Computed values

Crystal; Space group; Theory; Static k value
TiSnO4; No. 35; r2SCAN meta-GGA; 28